DFT results

Formula  Space group  System  Functional  Remark  Result
AuCaSr3  No. 221  -  WC+SOC  -  DOS near EF (about ±0.2 eV) 0.818 states/eV per atom
Mo2CSi  No. 31  -  r²SCAN+SOC  -  DOS near EF (about ±0.2 eV) 0.543 states/eV per atom
WIr2Ni  P4/mmm  -  GGA-PBEsol  -  DOS near EF (about ±0.2 eV) 0.998 states/eV per atom; ⟨vF⟩ 2.892 10⁵ m/s; G_Hill 149.7 GPa; Young's modulus (Voigt–Reuss–Hill average) 391.2 GPa; elastic stiffness c11 483.6 GPa; elastic stiffness c12 262.3 GPa
Cu2Ni3La  No. 191  -  r²SCAN+rVV10  -  DOS near EF (about ±0.2 eV) 0.546 states/eV per atom
MgPdGa  I4mm  -  SCAN  -  DOS near EF (about ±0.2 eV) 0.270 states/eV per atom; ⟨vF⟩ 8.928 10⁵ m/s
Hf2V2C3N  Pmmm  on the lattice of Hf2Ta2C3N  GGA-PBEsol  -  DOS near EF (about ±0.2 eV) 0.423 states/eV per atom
T′-phase CuLa2O4  -  -1% biaxial strain in the (001) plane  HSE06  -  DOS near EF (about ±0.2 eV) 0.083 states/eV per atom
ZnPt3  No. 139  -  LDA  -  DOS near EF (about ±0.2 eV) 1.111 states/eV per atom; ⟨vF⟩ 2.647 10⁵ m/s
PdPtEu4  No. 12  -  r²SCAN  -  DOS near EF (about ±0.2 eV) 1.958 states/eV per atom; spin polarisation of the electronic states near the Fermi level 78.97 %; G_Hill 7.80 GPa; Young's modulus (Voigt–Reuss–Hill average) 20.48 GPa; largest local spin magnetic moment μ_spin 6.862 μ_B; ν_VRH 0.312
AlNiAgHf  No. 186  on the lattice of HfPdNiAl  r²SCAN  -  DOS near EF (about ±0.2 eV) 0.560 states/eV per atom
NiRuTaW  No. 47  on the lattice of WMoRuNi  r²SCAN  -  DOS near EF (about ±0.2 eV) 0.654 states/eV per atom; ⟨vF⟩ 5.360 10⁵ m/s; largest local spin magnetic moment μ_spin 0.000 μ_B; direction-averaged ωp 6.933 eV; bulk resistivity × MFP, directional mean 6.664 10⁻¹⁶ Ω m²
YLa  P-3m1  -  LDA (VWN)  doubtful  DOS near EF (about ±0.2 eV) 2.021 states/eV per atom; ⟨vF⟩ 1.904 10⁵ m/s